DFT results

Crystal  Space group  Case  Method  Remark  Substitution energy [eV]
Y2RhSi3  P63/mmc  Lu substituting for Y (next to 12 Si), 1 in 8  LDA  doubtful: it includes the strain energy of another functional's geometry  0.31